compound, symmetry, case, functional, result, measured
Li₂Zr₂P₃, R-3m, -, DFT-r2SCAN, D_calc 3.95 g/cm3; signed distance to the hull of all other phases (positive above) 3 meV/atom; cohesive energy 4.75 eV per atom; DOS(EF) 0.24 per eV per atom, -
Sr3Ge3H2, C2/m, -, r²SCAN+rVV10, D_calc 4.22 g/cm3; signed distance to the hull of all other phases (positive above) 13 meV/atom; cohesive energy 3.49 eV per atom; DOS(EF) 0.09 per eV per atom, -
BeB₂C₂, P6₃/mmc, -, DFT-r2SCAN, D_calc 2.33 g/cm3; signed distance to the hull of all other phases (positive above) 27 meV/atom; cohesive energy 6.41 eV per atom, -
Na₈Ir(HF₂)F₁₀, C2/m, -, DFT-r2SCAN, D_calc 3.53 g/cm3; signed distance to the hull of all other phases (positive above) 94 meV/atom; cohesive energy 3.84 eV per atom, -
NaTaO3, R3m, -, r²SCAN+rVV10, D_calc 6.84 g/cm3; signed distance to the hull of all other phases (positive above) 29 meV/atom; cohesive energy 6.51 eV per atom, NaTaO3 (Pnma): density 7.127 g/cm³ (single crystal)
YNi₂SiP, I4mm, -, DFT-r2SCAN, D_calc 6.17 g/cm3; signed distance to the hull of all other phases (positive above) 49 meV/atom; cohesive energy 5.31 eV per atom; DOS(EF) 0.39 per eV per atom, -
ordered Mg₀.₅Hg₀.₅Se, I-42d, -, DFT-r2SCAN, D_calc 5.71 g/cm3; signed distance to the hull of all other phases (positive above) 17 meV/atom; cohesive energy 2.66 eV per atom, -
TiRh9, P4/m, -, DFT-r2SCAN, D_calc 11.70 g/cm3; signed distance to the hull of all other phases (positive above) 27 meV/atom; cohesive energy 5.62 eV per atom; DOS(EF) 1.06 per eV per atom, -
BaGaO(BO₃), P3, -, DFT-PBEsol, D_calc 4.83 g/cm3, -
BaSn, Pm-3m, -, DFT-r2SCAN, D_calc 5.57 g/cm3; signed distance to the hull of all other phases (positive above) 229 meV/atom; cohesive energy 3.27 eV per atom; DOS(EF) 0.62 per eV per atom, -
Li₆MgF₈, Fm-3m, -, DFT-r2SCAN, D_calc 2.70 g/cm3; cohesive energy 4.48 eV per atom, -
KF₅, Fmm2, -, vdW-DF3-opt2, D_calc 2.53 g/cm3, -
Mg₃MoO₆, R-3, -, r²SCAN+U, D_calc 4.06 g/cm3; signed distance to the hull of all other phases (positive above) 58 meV/atom, -
LiBF₄, Pnma, -, DFT-r2SCAN, D_calc 2.49 g/cm3; signed distance to the hull of all other phases (positive above) -80 meV/atom; cohesive energy 5.06 eV per atom, LiBF4 (orthorhombic): density 1.967 g/cm³
LaBiO3, P3m1, -, DFT-r2SCAN, D_calc 8.13 g/cm3; cohesive energy 5.42 eV per atom, -
BaSnBrCl₃, P2₁/m, -, r²SCAN+rVV10, D_calc 4.36 g/cm3; signed distance to the hull of all other phases (positive above) 42 meV/atom; cohesive energy 3.84 eV per atom, -
BaAcPdAg, Amm2, -, DFT-r2SCAN, D_calc 7.57 g/cm3; signed distance to the hull of all other phases (positive above) 85 meV/atom; cohesive energy 3.60 eV per atom; DOS(EF) 0.69 per eV per atom, -
BeWO₄, F-43m, -, DFT-r2SCAN, D_calc 3.58 g/cm3; signed distance to the hull of all other phases (positive above) 45 meV/atom; cohesive energy 6.34 eV per atom, -
HgHfCl₄, C2/c, -, optB86b-vdW, D_calc 4.66 g/cm3; signed distance to the hull of all other phases (positive above) 51 meV/atom, -
TiGe, Pnma, without spin polarization, r²SCAN+rVV10, D_calc 6.33 g/cm3; cohesive energy 5.15 eV per atom; DOS(EF) 0.21 per eV per atom, "TiGe (orthorhombic, Pmm2): density 5.86 g/cm³"
PaHO, F-43m, -, DFT-r2SCAN, D_calc 10.66 g/cm3; signed distance to the hull of all other phases (positive above) 92 meV/atom; cohesive energy 5.86 eV per atom; DOS(EF) 0.24 per eV per atom, -
BaCuH₃, Pm-3m, -, DFT-r2SCAN, D_calc 5.66 g/cm3; cohesive energy 2.94 eV per atom; DOS(EF) 0.06 per eV per atom, -
Au3Zn2Sn, P-3m1, -, DFT-r2SCAN, D_calc 12.50 g/cm3; cohesive energy 2.84 eV per atom; DOS(EF) 0.308 per eV per atom, -
BaMo₂N₄, I-4, -, DFT-r2SCAN, D_calc 4.59 g/cm3; signed distance to the hull of all other phases (positive above) 146 meV/atom; cohesive energy 5.27 eV per atom; DOS(EF) 0.50 per eV per atom, -
Ba₄Pd₃Si₅, R3, -, DFT-r2SCAN, D_calc 5.55 g/cm3; signed distance to the hull of all other phases (positive above) 26 meV/atom; cohesive energy 4.35 eV per atom; DOS(EF) 0.40 per eV per atom, -
Ta₂WTe₆, P3m1, -, rev-vdW-DF2, D_calc 9.22 g/cm3; signed distance to the hull of all other phases (positive above) 42 meV/atom; DOS(EF) 0.78 per eV per atom, -
Zr₂B₂S, P-6m2, -, DFT-r2SCAN, D_calc 5.97 g/cm3; signed distance to the hull of all other phases (positive above) 27 meV/atom; cohesive energy 6.70 eV per atom; DOS(EF) 0.13 per eV per atom, -
LiAuF₂, R-3m, -, DFT-r2SCAN, D_calc 8.42 g/cm3; cohesive energy 3.68 eV per atom, -
α-KNO3, Pnma, -, DFT-r2SCAN, D_calc 2.16 g/cm3; signed distance to the hull of all other phases (positive above) -144 meV/atom; cohesive energy 3.89 eV per atom, "density 2.109 g/cm³ (orthorhombic, 289 K), cohesive energy 1804.1 kJ/mol (enthalpy of atomisation at 298.15 K)"
L12 LaSn3, Pm-3m, -, r²SCAN+rVV10, D_calc 7.55 g/cm3; signed distance to the hull of all other phases (positive above) -9 meV/atom; cohesive energy 4.27 eV per atom; DOS(EF) 0.70 per eV per atom, -
Pb₂CdO₂Cl₂, C2/m, -, rev-vdW-DF2, D_calc 6.83 g/cm3, -
Ni₃AuN, Pm-3m, -, DFT-r2SCAN, D_calc 11.71 g/cm3; cohesive energy 4.48 eV per atom; DOS(EF) 0.766 per eV per atom, -